Mg4As2O (I4/mmm) / r2SCAN / rms vibrational amplitude of magnesium along a single axis at T = 298 K 0.107 Å / rms vibrational amplitude of arsenic along a single axis at T = 298 K 0.083 Å / rms vibrational amplitude of oxygen along a single axis at T = 298 K 0.106 Å